DFT results

Co substituting for Al at the coincidence interface of Al3Sc(111) with Ti-terminated TiN(111), substituting for Al 1.1 Å from the interface plane, one solute atom per 0.87 nm², matched at 1:4 surface cells, rotated by 0°, TiN strained by -3.4% and -3.4%; r²SCAN (remark: not checked against measurements; an idealized interface, with no sites tried inside the TiN); E_seg relative to a substitutional site in bulk Al3Sc (negative if bound): 0.54 eV